Computed values

According to r2SCAN, orthorhombic CrB has a formation energy of -0.42 eV per atom. In experiments on it, the formation enthalpy is -75.31 kJ/mol (298 K). At the HSE06 with spin-orbit coupling where it matters, at 300 K level, La1 N5 Zr3 (Cmcm, orthorhombic) (carriers: electrons) shows a density-of-states mass of the electrons in HSE06 of 0.48 mₑ. At the r2SCAN+rVV10 level, Ba1 La1 Pd1 Pt1 (Pmmn, orthorhombic) shows a shear modulus of 18 GPa and a Young's modulus of 47 GPa. At the r2SCAN+rVV10 level, Ge1 S3 Si1 (P1, triclinic) shows a volume of 24.3 Å³ per atom.